First-principles data

compound  symmetry  system  theory  cleavage energy E_cl [J/m^2]
Zr2NbSe6  C2/m  sheet, 2 layers  r2SCAN+D3(BJ)  0.37
Re2SeTe3  P-1  sheet, 2 layers  rVV10  0.44